Crystal & Functional & Remark & Activation barrier relative to the adsorbed reactant [eV] \\
\hline
surface reaction CH$_{2}$CHCHC_ads → CHCHCHC_ads + H_ads on NiAl(110), Al/Ni termination & optB88-vdW//rev-vdW-DF2 & the same calculation in rev-vdW-DF2 missed its lab check & 0.62 \\